- IrCo4Ni3 (C2/m): r2SCAN net magnetic moment 1.3 μB/atom
- Zr3Co4Si4 (Immm, No. 71), under biaxial strain of -1.6% in the (001) plane: PBEsol volume 13 Å³/atom